Computed values

Task: estimate the rev-vdW-DF2 result for O adatom on Ru(10-15) precovered with 11.8 O atoms per nm² (1.35 nm² surface supercell) (remark: the layer rearranges into a higher form than its reference, and a lower one may exist; the search may have missed a lower arrangement of the layer).
Answer: shortest O–Ru bond length between adsorbate and surface 2.03 Å